Computed values

cubic diamond (C), Si-N pair (Si_{C}–N_{C}), charge 0, spin 1/2, about Cs symmetry, nucleus: N with 2 C at 1.44 Å and 1 Si at 1.65 Å, part of the defect, 2.04 Å from the atom with the most spin / hybrid DFT (HSE06) (remark: the sign means little, as η is near 1) / quadrupole coupling eQVzz/h of ¹⁴N -4.09 MHz / field-gradient asymmetry η 0.94
Si-Ge bond breaking by H2O, with assistance from H3PO4, in the water-solvated SiH3-GeH3 cluster model of SiGe, 3 extra explicit H2O, [etchant] = 1 M, direct route, no adduct / ωB97M-V/C-PCM//B3LYP-D4 (remark: this method missed its lab check; the change with temperature is unreliable; ωB97M-V's barriers for Ge and SiGe are far above those from measured etch rates) / log10 of the Eyring rate per bond in s⁻¹ (80 °C, 1 mol/L of etchant) -7.5 / log10 of the Eyring rate per bond in s⁻¹ (160 °C, 1 mol/L of etchant) -5.5
amorphous oxide of In and Zn in the atomic ratio 1:5, Zn atom (bonded to 4 O; 3.09 Å from the defect) at an O vacancy holding one H (charge +1; as H on metal; the missing O was bonded to 4 Zn; nearest metals Zn at 1.9 Å, Zn at 2.0 Å, Zn at 2.1 Å, Zn at 3.1 Å and Zn at 3.1 Å) / DFT (r2SCAN) (remark: not checked against measurements; a learned potential made the glass; without the cell's charged background, about 0.2 eV higher per unit of positive charge; with the core hole its sign may differ) / initial-state Zn 1s binding-energy shift (relative to its element's mean in the defect-free film) -0.04 eV / initial-state Zn 1s binding-energy shift (relative to the same atom without the defect) -0.17 eV
α-AlF3 (01-12) surface with one additional AlF3 unit on it, reaction Al* + 3 F* + 2 CH3COOH(g) → AlF(CH3COO)2(g) + 2 HF(g) at the added Al atom (originally bonded to 5 F), in-plane supercell area: 1.92 nm2 / r2SCAN+rVV10 (remark: this method missed its lab check on which materials etch) / overall reaction energy per atom removed 3.07 eV
WS2 monolayer, etch step O3(g) → O (on 1 S) + O2 (near the surface, with no covalent bond to it) (O3 breaking its O-O bond), in-plane supercell area: 1.39 nm2 / r2SCAN+rVV10 (remark: not checked against measurements; its electronic state is in doubt) / reaction energy (from the separated reactants to the product) -2.34 eV
HfF4(100), reaction Hf(OH)4* → Hf vacancy + Hf(OH)4(g) at a top Hf atom (originally bonded to 6 F), 1.52 nm² cell / ωB97M-V//r2SCAN+rVV10 (remark: not checked against measurements) / desorption energy of the etch product 4.70 eV
NbN [P-6m2], Rh on Nb's site, rich limits set by the pure elements or spontaneous vacancies, ignoring other compounds / PBEsol on r2SCAN geometries (remark: not checked against measurements) / solution energy (Nb-rich, Rh from bulk Rh) 3.71 eV / solution energy (N-rich, Rh from bulk Rh) 1.05 eV
(010)-oriented monoclinic ZrO2 between two (001)-oriented TiN electrodes with O added at an areal density of 5.5 nm⁻², Zr atom (bonded to 6 O at 2.03 to 2.31 Å and 1 F at 2.14 Å; bonded to the added F; 3.3 Å into the monoclinic ZrO2(010) from the electrode's outer plane) at F on O's site (2.0 Å into the monoclinic ZrO2(010) from the electrode's outer plane) in a stack / DFT (r2SCAN) (remark: one small model of the interface) / Bader charge of Zr (ground state) 2.71 e / gain of electrons on the atom with a core hole (in the bands within about 1 eV of the Fermi level) 0.62
O added to a Si dangling bond backed by two C and one N, near the interface between nitrided SiO2 and the (11-20) face of 4H-SiC, 0.7 Å from interface 2, 4H-SiC side / hybrid DFT (HSE06) (remark: one site in one model; a lower structure may be missing; this method missed its lab check) / transition level above valence band of 4H-SiC (0/-1) 0.75 eV
a free-standing (001) film of 6 cation layers cut from polar orthorhombic (Pca21) ZrO2, polar axis c, 1×2 cell, with 2 × (OH⁻ added on the positive face and H⁺ added on the negative face), doped with 2 Nd for Zr and 1 O vacancy per 53 Å² cell, dopants in the outermost cation layer at the polarization's positive face / PBEsol on r2SCAN+rVV10 geometries (remark: not checked against measurements; includes a lasting rearrangement of the host) / solution energy (taking up hexagonal Nd2O3 and giving off monoclinic ZrO2) -0.530 eV per Nd
amorphous oxide of In and Zn in the atomic ratio 1:3, random atom, free of defects / HSE06 ΔSCF on r2SCAN geometries (remark: not checked against measurements; a learned potential made the glass) / core-level In 3d binding-energy shift (relative to its element's mean in the defect-free film, mean over 14 sites) 0.02 eV / core-level In 3d binding-energy shift (relative to its element's mean in the defect-free film, lowest of 14 sites) -0.28 eV / core-level In 3d binding-energy shift (relative to its element's mean in the defect-free film, highest of 14 sites) 0.44 eV / scatter (1σ) of the core-level In 3d binding-energy shift (over 14 sites) 0.19 eV / core-level In 3d binding-energy shift (relative to its element's mean in the defect-free film, mean over the 5 sites where it's bonded to 5 O) -0.03 eV / core-level In 3d binding-energy shift (relative to its element's mean in the defect-free film, mean over the 9 sites where it's bonded to 6 O) 0.05 eV
reactant complex of the gas-phase reaction CoCp(CO)2 + Si(OCH3)(OSiH3)3 → Co(CH3O)(CO)2 + Si(OSiH3)3(cyclo[CHCHCHCHCH]), singlet; second reactant: a molecular model of a methoxy group; surface modeled: silica / ωB97X-D3(BJ) / Co-C distance (bond that the reaction breaks) 2.06 Å / Co-C Mayer bond order (bond that the reaction breaks) 2.11 / Si-O distance (bond that the reaction breaks) 1.62 Å / Si-O Mayer bond order (bond that the reaction breaks) 1.24 / Co-O distance (bond that the reaction forms) 3.72 Å / Co-O Mayer bond order (bond that the reaction forms) 0.00
Pd2Si [P-62m], Li on Pd's site, the lowest of the inequivalent sites / RPBE on r2SCAN geometries (remark: not checked against measurements) / solution energy (against bulk Li and bulk Pd) -0.07 eV
4H-SiC, interstitial Co (Co_{i}), 4H polytype, charge -1, atom: C with 4 Si at 1.81 to 1.95 Å and 1 Co at 2.02 Å, 2.0 Å from the defect / PBEsol ΔSCF on r2SCAN geometries (remark: such values missed their lab check) / core-level C 1s binding-energy shift (relative to the same site in the perfect crystal) -0.34 eV / core-level C 1s binding-energy shift (relative to the mean over C's sites in the perfect crystal) -0.36 eV
CdTe [F-43m], pure shear stress on the (001) plane in the [110] direction / DFT (r2SCAN) / strain energy (at 1.4% shear strain) 0.4 meV/atom / strain energy (at 3.5% shear strain) 2.7 meV/atom / strain energy (at 7% shear strain) 10.7 meV/atom / strain energy (at 10.5% shear strain) 24.0 meV/atom / strain energy (at 14% shear strain) 42.2 meV/atom / strain energy (at 17.5% shear strain) 65.1 meV/atom
argutite (GeO2), Cd at the Ge position (Cd_{Ge}), spin magnetic moments of 1 and 0 μB in charge states -1 and -2, respectively / HISS (remark: such values missed their lab check) / relaxation energy (charge -1, from the geometry of charge -2) 0.80 eV / Huang Rhys factor (charge -1, from the geometry of charge -2) 11 / effective phonon energy (charge -1, along the -1/-2 configuration coordinate) 64 meV / relaxation energy (charge -2, from the geometry of charge -1) 0.87 eV / Huang Rhys factor (charge -2, from the geometry of charge -1) 12 / effective phonon energy (charge -2, along the -1/-2 configuration coordinate) 67 meV